DFT results

Q: What does r2SCAN+rVV10 give for Sn2MoS4Se2 (C2/m) ((001) biaxial strain, ε = +1%)?
A: The longest Se–X distance (X = first-shell neighbor) is 2.688 Å and the strain component in the direction normal to (001) is -1.077 %.

Q: What does HSE06 hybrid DFT give for GaSe2 (P1)?
A: The longest Se–X distance (X = first-shell neighbor) is 2.497 Å.